{"formula": "SrLa", "sg": "R-3m", "xc": "MS2", "remark": "doubtful: it includes the strain energy of another functional's geometry", "formation enthalpy [eV/atom]": 0.20}
{"formula": "InGaAlAs₃", "sg": "P3m1, no. 156", "xc": "r²SCAN+D3(BJ)", "remark": "doubtful: it includes the strain energy of another functional's geometry", "formation enthalpy [eV/atom]": -0.45}
{"formula": "GdGaAl₄", "sg": "P6₃22, no. 182", "xc": "PBE+U", "formation enthalpy [eV/atom]": -0.25}
{"formula": "Rb₆V₂O₇", "sg": "P2₁/c, no. 14", "xc": "PBE+U", "formation enthalpy [eV/atom]": -2.08}